DFT results

the gas-phase dissociation Bi(NMe2)3⁻ → Bi(NMe2)2 + NMe2⁻ was studied in ωB97M-V//ωB97X-D3(BJ) (remark: not checked against measurements), where its reaction energy for dissociation at 0 K equals 1.61 eV. Within ωB97M-V//ωB97X-D3(BJ), the gas-phase dissociation Si(vinyl)⁻ → Si⁻ + C2H3 (remark: not checked against measurements) is found to have a reaction energy for dissociation at 0 K of 3.21 eV. the gas-phase dissociation SiH3Cl⁻ → SiH2Cl⁻ + H was studied in ωB97M-V//ωB97X-D3(BJ) (remark: not checked against measurements; the ion is at best metastable), where its reaction energy for dissociation at 0 K equals 1.64 eV. the reaction CaF⁺(g) → Ca⁺(g) + F(g) was studied in ωB97M-V//ωB97X-D3(BJ) (remark: not checked against measurements), where its reaction energy for dissociation at 0 K equals 5.77 eV. Within ωB97M-V//ωB97X-D3(BJ), the gas-phase dissociation Mg(OH)2⁻ → Mg(OH)⁻ + OH (remark: not checked against measurements) is found to have a reaction energy for dissociation at 0 K of 3.71 eV. Within ωB97M-V//ωB97X-D3(BJ), the dissociation of SbFBr⁻ into SbBr and F⁻ in the gas phase (remark: not checked against measurements; a ground state's spin is unsure) is found to have a reaction energy for dissociation at 0 K of 2.70 eV. Within ωB97M-V//ωB97X-D3(BJ), the gas-phase dissociation C6HF5⁻ → C6HF4⁻ (SMILES Fc1[c]cc(F)c(F)c1F) + F (parent molecule: pentafluorobenzene) (remark: not checked against measurements) is found to have a reaction energy for dissociation at 0 K of 3.05 eV. Within ωB97M-V//ωB97X-D3(BJ), the gas-phase dissociation BF3(NH3)⁺ (in loosely held pieces) → BF3⁺ + NH3 (remark: not checked against measurements; unsure, as CCSD(T) disagrees) is found to have a reaction energy for dissociation at 0 K of 5.41 eV. Within ωB97M-V//ωB97X-D3(BJ), rearranged TaF<sub>5</sub>(OH<sub>2</sub>)⁺ → TaF<sub>4</sub>(OH<sub>2</sub>)⁺ + F (gas phase) (remark: not checked against measurements) is found to have a reaction energy for dissociation at 0 K of 0.98 eV. OH neutral loss (GeH(OH)<sub>2</sub>⁻ → GeH(OH)⁻, gas phase) was studied in ωB97M-V//ωB97X-D3(BJ) (remark: not checked against measurements), where its reaction energy for dissociation at 0 K equals 4.10 eV. the gas-phase dissociation SiH3O⁻ → SiH3 + O⁻ (parent molecule: siloxy radical) was studied in ωB97M-V//ωB97X-D3(BJ) (remark: not checked against measurements), where its reaction energy for dissociation at 0 K equals 6.35 eV. the gas-phase dissociation RuO2I2⁻ → RuOI2 + O⁻ was studied in ωB97M-V//ωB97X-D3(BJ) (remark: not checked against measurements; unsure, as CCSD(T) disagrees; a ground state's spin is unsure), where its reaction energy for dissociation at 0 K equals 5.80 eV.